Calculated properties

## Si-doped polar orthorhombic (Pca2_1) HfO2 with Si on 6.25% of the cation sites and uncompensated vacancies on 1.56% of the O sites, zero stress, one Hf30Si2O63 special quasirandom structure (SQS)
DFT (r2SCAN) results
remark: not checked against measurements
Hill bulk modulus: 193 GPa
Hill shear modulus: 93 GPa

## La,Gd-codoped polar orthorhombic (Pca2_1) ZrO2 with La on 6.25% and Gd on 6.25% of the cation sites and compensating vacancies on 3.12% of the O sites, zero stress, one Zr28La2Gd2O62 special quasirandom structure (SQS)
hybrid DFT (HSE06) results
remark: not checked against measurements; the polar phase is strongly distorted; uncertain, as one strain is very soft
Hill bulk modulus: 195 GPa
Hill shear modulus: 79 GPa

## polar Pca2₁ HfO2 containing Er on 6.25% of cation sites together with compensating O-site vacancies on 1.56% of O sites, zero stress, one Hf30Er2O63 special quasirandom structure (SQS)
hybrid DFT (HSE06) results
remark: not checked against measurements
Hill bulk modulus: 213 GPa
Hill shear modulus: 109 GPa

## polar Pca2₁ HfO2 containing Cd on 9.38% of cation sites together with compensating O-site vacancies on 4.69% of O sites, zero stress, one Hf29Cd3O61 special quasirandom structure (SQS)
DFT (r2SCAN) results
remark: not checked against measurements
Hill bulk modulus: 204 GPa
Hill shear modulus: 85 GPa

## ZrO2:Ti (Pca2₁, Ti on 25% of cation sites), zero stress, one Zr24Ti8O64 special quasirandom structure (SQS)
DFT (LDA) results
remark: not checked against measurements; uncertain, as one strain is very soft
Hill bulk modulus: 193 GPa
Hill shear modulus: 101 GPa

## monoclinic (P21/c) ZrO2 with Ca on 6.25% of the cation sites and W on 6.25% of the cation sites, stress-free, one quasi-random Zr28Ca2W2O64 cell
r²SCAN+rVV10 results
remark: not checked against measurements
Hill bulk modulus: 154 GPa
Hill shear modulus: 87 GPa

## polar orthorhombic (Pca21) Hf0.5Zr0.5O2 with Ge on 6.25% of the cation sites and uncompensated vacancies on 1.56% of the O sites, stress-free, one quasi-random Hf15Zr15Ge2O63 cell
r²SCAN+rVV10 results
remark: not checked against measurements
Hill bulk modulus: 197 GPa
Hill shear modulus: 101 GPa

## Gd,Ti-codoped polar orthorhombic (Pca2_1) ZrO2 with Gd on 12.5% and Ti on 6.25% of the cation sites and compensating vacancies on 3.12% of the O sites, zero stress, one Zr26Gd4Ti2O62 special quasirandom structure (SQS)
hybrid DFT (HSE06) results
remark: not checked against measurements; the polar phase is strongly distorted
Hill bulk modulus: 200 GPa
Hill shear modulus: 88 GPa

## polar Pca2₁ ZrO2 containing Lu on 6.25% of cation sites together with compensating O-site vacancies on 1.56% of O sites, zero stress, one Zr30Lu2O63 special quasirandom structure (SQS)
DFT-PBEsol results
remark: not checked against measurements
Hill bulk modulus: 205 GPa
Hill shear modulus: 96 GPa

## ZrO2 in the tetragonal P42/nmc structure with Y replacing 12.5% of the cations and F replacing 6.25% of the anions, zero stress, one Zr28Y4O60F4 special quasirandom structure (SQS)
r²SCAN+rVV10 results
remark: not checked against measurements; the tetragonal cell is distorted, and is tetragonal only on average
Hill bulk modulus: 175 GPa
Hill shear modulus: 65 GPa

## Pca2₁ Hf0.5Zr0.5O2 with Sc on 12.5% and Nb on 12.5% of the cation sites, zero stress, one Hf12Zr12Sc4Nb4O64 special quasirandom structure (SQS)
DFT-PBEsol results
remark: not checked against measurements
Hill bulk modulus: 198 GPa
Hill shear modulus: 104 GPa

## cation-anion co-doped m-ZrO2 (P21/c), Gd on 12.5% of cation sites, F on 6.25% of anion sites, zero stress, one Zr28Gd4O60F4 special quasirandom structure (SQS)
r²SCAN+rVV10 results
remark: not checked against measurements
Hill bulk modulus: 162 GPa
Hill shear modulus: 81 GPa

## Be-doped, O-deficient tetragonal Hf0.5Zr0.5O2 (P42/nmc) with Be on 6.25% of cation sites and compensating vacancies on 3.12% of O sites, zero stress, one Hf15Zr15Be2O62 special quasirandom structure (SQS)
r²SCAN+rVV10 results
remark: not checked against measurements
Hill bulk modulus: 144 GPa
Hill shear modulus: 35 GPa

## tetragonal (P42/nmc) HfO2 with La on 12.5% of the cation sites and compensating vacancies on 3.12% of the O sites, with the dopants clustered on neighbouring sites, fully relaxed Hf28La4O62 supercell
r²SCAN+rVV10 results
remark: not checked against measurements; the tetragonal cell is distorted, and is tetragonal only on average
Hill bulk modulus: 218 GPa
Hill shear modulus: 83 GPa

## Mg-doped, O-deficient tetragonal HfO2 (P42/nmc) with Mg on 6.25% of cation sites and compensating vacancies on 3.12% of O sites, zero stress, one Hf30Mg2O62 special quasirandom structure (SQS)
r²SCAN+rVV10 results
remark: not checked against measurements; the tetragonal cell is distorted, and is tetragonal only on average
Hill bulk modulus: 187 GPa
Hill shear modulus: 78 GPa

## polar Pca2₁ Hf0.5Zr0.5O2 containing Er on 12.5% of cation sites together with compensating O-site vacancies on 3.12% of O sites, zero stress, one Hf14Zr14Er4O62 special quasirandom structure (SQS)
r²SCAN+rVV10 results
remark: not checked against measurements
Hill bulk modulus: 212 GPa
Hill shear modulus: 92 GPa

## Y:ZrO2 (polar Pca2_1, 12.5% cation substitution, adjacent cation planes ⊥ a filled in sequence, compensating vacancies on 3.12% of O sites), fully relaxed Zr28Y4O62 supercell
hybrid DFT (HSE06) results
remark: not checked against measurements; the polar phase is strongly distorted
Hill bulk modulus: 196 GPa
Hill shear modulus: 87 GPa

## polar orthorhombic (Pca21) ZrO2 with uncompensated vacancies on 1.56% of the O sites, stress-free, Zr32O63 cell
r²SCAN+rVV10 results
remark: not checked against measurements
Hill bulk modulus: 207 GPa
Hill shear modulus: 108 GPa

## polar orthorhombic (Pca21) ZrO2 with La on 12.5% of the cation sites and compensating vacancies on 3.12% of the O sites, with the dopants filling adjacent cation planes in turn, normal to the polar phase's a axis, stress-free, Zr28La4O62 cell
DFT (r2SCAN) results
remark: not checked against measurements; a more distorted form of the stress-free polar phase is lower
Hill bulk modulus: 160 GPa
Hill shear modulus: 68 GPa

## polar orthorhombic (Pca21) HfO2 with Al on 12.5% of the cation sites and F on 6.25% of the anion sites, zero stress, one Hf28Al4O60F4 special quasirandom structure (SQS)
hybrid DFT (HSE06) results
remark: not checked against measurements; a more distorted form of the stress-free polar phase is lower; uncertain, as one strain is very soft
Hill bulk modulus: 139 GPa
Hill shear modulus: 80 GPa

## 6.25 cat.% Mo-doped tetragonal HfO2 (P42/nmc) with compensating vacancies on 3.12% of cation sites, zero stress, one Hf29Mo2O64 special quasirandom structure (SQS)
r²SCAN+rVV10 results
remark: not checked against measurements; the tetragonal cell is distorted, and is tetragonal only on average
Hill bulk modulus: 192 GPa
Hill shear modulus: 56 GPa

## Pca2₁ Hf0.5Zr0.5O2 with La on 3.12% and Ta on 3.12% of the cation sites, zero stress, one Hf15Zr15LaTaO64 special quasirandom structure (SQS)
DFT-PBEsol results
remark: not checked against measurements
Hill bulk modulus: 207 GPa
Hill shear modulus: 104 GPa

## monoclinic (P21/c) HfO2 with Zr on 75% of the cation sites, stress-free, one quasi-random Zr24Hf8O64 cell
r²SCAN+rVV10 results
remark: not checked against measurements
Hill bulk modulus: 175 GPa
Hill shear modulus: 96 GPa

## polar Pca2₁ ZrO2 containing Mn on 3.12% of cation sites together with compensating O-site vacancies on 1.56% of O sites, zero stress, one Zr31MnO63 special quasirandom structure (SQS)
hybrid DFT (HSE06) results
remark: not checked against measurements
Hill bulk modulus: 202 GPa
Hill shear modulus: 102 GPa